DFT results

According to ωB97M-V//r²SCAN+rVV10, the reaction O-H* + Hf(NMe2)4 → O-Hf(NMe2)3* + HNMe2 (Hf(NMe2)4 = tetrakis(dimethylamido)hafnium) at a full inhibitor layer of butyl(dimethylamino)dimethylsilane (bound by SiMe2(nBu)(NMe2) + H* → SiC6H15* + C2H7N; 2.1 per nm²) on amorphous SiO2 surface bearing 4.1 OH groups per nm² (lateral cell area: 1.45 nm²) (remark: not checked against measurements; from a constrained structure, not a true saddle; one patch of a glass that a learned potential made; the slab has a lower form; the true top may be higher) has a transition-state energy (relative to the separated reactants) of -0.16 eV and an activation barrier (from the adsorbed state) of 0.76 eV.